DFT results

[MACE-MPA-0 (machine-learned potential)] LiLaAg2P2 (P-3m1): G_VRH = 32.44 GPa, Young's modulus (Voigt–Reuss–Hill average) = 85.29 GPa, elastic constant C11 = 141.6 GPa, elastic constant C12 = 57.95 GPa, elastic constant C13 = 45.41 GPa, elastic constant C33 = 114.9 GPa
[MACE-MPA-0 (machine-learned potential)] Rb3KCu4O4 (Imm2): G_VRH = 9.37 GPa, Young's modulus (Voigt–Reuss–Hill average) = 25.23 GPa, maximum zone-centre phonon frequency ω_max of the modelled cell = 594.9 cm⁻¹, energy of mixing ΔE_mix (reference states: KCuO and RbCuO, both in space group Cmcm) = 3.733 meV/atom, ν_VRH = 0.345, aggregate compressional wave velocity VP = 3.339 km s⁻¹
[PET-MAD-S 1.6 (machine-learned potential)] Cu2ZnSiSTe3 (Cm, no. 8): G_VRH = 27.80 GPa, Young's modulus (Voigt–Reuss–Hill average) = 72.21 GPa, ν_VRH = 0.299, aggregate compressional wave velocity VP = 4.217 km s⁻¹, S-wave velocity of the polycrystalline material = 2.259 km s⁻¹, elastic-constant Debye temperature TD = 259.6 K
[SevenNet-l3i5 (machine-learned potential)] LaCuGa2Al (Imm2, no. 44): G_VRH = 23.81 GPa, Young's modulus (Voigt–Reuss–Hill average) = 64.69 GPa, ν_VRH = 0.358, aggregate compressional wave velocity VP = 4.133 km s⁻¹, S-wave velocity of the polycrystalline material = 1.943 km s⁻¹, elastic-constant Debye temperature TD = 242.2 K
[rVV10] NbWSeTe3 (P3m1): G_VRH = 23.40 GPa, Young's modulus (Voigt–Reuss–Hill average) = 58.85 GPa, elastic constant C11 = 115.1 GPa, elastic constant C12 = 29.97 GPa, elastic constant C13 = 15.25 GPa, elastic constant C33 = 49.03 GPa
[PET-OMat-S (machine-learned potential)] ordered YTe0.5S0.5 (R3m, no. 160): G_VRH = 42.57 GPa, Young's modulus (Voigt–Reuss–Hill average) = 106.8 GPa, elastic constant C11 = 113.5 GPa, elastic constant C12 = 39.25 GPa, elastic constant C13 = 55.10 GPa, elastic constant C33 = 133.9 GPa
[PBEsol+D3] LiSr2NTe (P4/mmm): G_VRH = 41.76 GPa, Young's modulus (Voigt–Reuss–Hill average) = 99.76 GPa, elastic constant C11 = 123.1 GPa, elastic constant C12 = 20.96 GPa, elastic constant C13 = 28.28 GPa, elastic constant C33 = 91.09 GPa
[PET-OMat-S (machine-learned potential)] NaAg2TlCl6 (R3): G_VRH = 4.87 GPa, Young's modulus (Voigt–Reuss–Hill average) = 13.79 GPa, elastic constant C11 = 35.78 GPa, elastic constant C12 = 26.85 GPa, elastic constant C13 = 20.89 GPa, elastic constant C33 = 35.98 GPa
[PET-OMAD-S (machine-learned potential)] In2Sc3P5 (C2/m, no. 12): G_VRH = 42.09 GPa, Young's modulus (Voigt–Reuss–Hill average) = 109.4 GPa, maximum zone-centre phonon frequency ω_max of the modelled cell = 310.6 cm⁻¹, ν_VRH = 0.300, aggregate compressional wave velocity VP = 5.737 km s⁻¹, S-wave velocity of the polycrystalline material = 3.067 km s⁻¹
[MACE-MPA-0 (machine-learned potential)] Mg5CdS2Se4 (P1, no. 1): G_VRH = 17.23 GPa, Young's modulus (Voigt–Reuss–Hill average) = 46.26 GPa, ν_VRH = 0.342, aggregate compressional wave velocity VP = 4.718 km s⁻¹, S-wave velocity of the polycrystalline material = 2.310 km s⁻¹, elastic-constant Debye temperature TD = 259.7 K
[MACE-MPA-0 (machine-learned potential)] Rb2BeO2 (I4/mmm): G_VRH = 8.17 GPa, Young's modulus (Voigt–Reuss–Hill average) = 21.94 GPa, elastic constant C11 = 36.42 GPa, elastic constant C12 = 13.35 GPa, elastic constant C13 = 15.52 GPa, elastic constant C33 = 49.86 GPa
[PET-OMAD-S (machine-learned potential)] CoRhSi4 (P4/mmm): G_VRH = 56.50 GPa, Young's modulus (Voigt–Reuss–Hill average) = 152.7 GPa, maximum zone-centre phonon frequency ω_max of the modelled cell = 407.9 cm⁻¹, ν_VRH = 0.351, aggregate compressional wave velocity VP = 6.661 km s⁻¹, S-wave velocity of the polycrystalline material = 3.187 km s⁻¹